First-principles data

Ru5Mn3 in I4/mmm was studied in r²SCAN (remark: not the ground state; doubtful), where its incompressibility equals 192 GPa.

Within PBEsol, TiNiCuAl in P-3m1 is found to have an incompressibility of 156 GPa.

caesium hydride (CsH) in Fm-3m (at the lattice parameters of RbH) was studied in PET-OMat-S (machine-learned potential), where its incompressibility equals 18 GPa. In experiments on unstrained CsH (NaCl structure, Fm-3m), the bulk modulus is 8 GPa.

MnRhPt6 in I4/mmm was studied in SevenNet-l3i5 (machine-learned potential), where its incompressibility equals 250 GPa.

Within SevenNet-l3i5 (machine-learned potential), BaTaAs2 in P63/mmc is found to have an incompressibility of 66 GPa.

Within LDA, caesium metaarsenite (CsAsO2) in P3121 (remark: doubtful: the cell is unstable against strain in DFT) is found to have an incompressibility of 29 GPa.

Within PET-OMAD-S (machine-learned potential), V3Ta4 in R-3 is found to have an incompressibility of 170 GPa.

Within PBEsol, LaCdPb in P63mc is found to have an incompressibility of 54 GPa.

ordered InAs0.25Sb0.75 in I-42m was studied in PBEsol, where its incompressibility equals 47 GPa.

KNaZnO2 in C2/m was studied in MACE-MPA-0 (machine-learned potential), where its incompressibility equals 45 GPa.

Pb3Mg2S4Se in R3m was studied in MACE-MPA-0+D3(BJ) (machine-learned potential), where its incompressibility equals 61 GPa.

Within MACE-MPA-0 (machine-learned potential), Mn4FeRu3Ni4Sn4 in P-43m is found to have an incompressibility of 159 GPa.